HSE06+D3(BJ) gives ZrTaSnTe₆ in P3m1, #156 a formation energy of -0.49 eV per atom.
DFT-LDA predicts that lithium metaniobate in P-1, #2 (remark: doubtful: it includes the strain energy of another functional's geometry) has a formation energy of -2.85 eV per atom. When LiNbO3 (R3c) is measured, the formation enthalpy is -1338 kJ/mol.
DFT (PBEsol) gives GeO2 in I4/m a formation energy of -1.70 eV per atom. When GeO2 (phase not stated) is measured, the formation enthalpy is -138.7 kcal/mol (crystalline).
DFT (r2SCAN) predicts that MgAuP in P4/nmm, #129 has a formation energy of -0.26 eV per atom.
DFT (PBEsol) gives Ca₂CrSbO₆ in C2/m, #12 a formation energy of -2.32 eV per atom.
rSCAN predicts that potassium tribromide in R-3m, #166 has a formation energy of -1.11 eV per atom.
DFT-LDA gives Cu₂ZnI₄ in I-42m, #121 a formation energy of -0.62 eV per atom.
MACE-MPA-0 (machine-learned potential) gives cubic barium metastannate a formation energy of -2.33 eV per atom.
DFT (PBEsol) predicts that ZnScGaSeS₂Te in P1, #1 has a formation energy of -0.87 eV per atom.
optB86b-vdW gives AuNi₂Zn in I-4m2, #119 a formation energy of -0.11 eV per atom.
DFT-LDA predicts that β-YDS has a formation energy of -3.63 eV per atom.
r2SCAN+D3(BJ) predicts that tetraarsenic triselenide in Pnma, #62 has a formation energy of -0.08 eV per atom.
DFT (PBEsol) predicts that Zr6GaSb in Pm-3 has a formation energy of -0.40 eV per atom.
optB88-vdW gives Ta₂NbWC₃ in R3m, #160 (remark: doubtful: it includes the strain energy of another functional's geometry) a formation energy of -0.48 eV per atom.
DFT (r2SCAN) predicts that MoCu2 in P4/mmm has a formation energy of 0.84 eV per atom.
RPA@r2SCAN predicts that NaAlTe₂ in P-3m1, #164 has a formation energy of -0.84 eV per atom.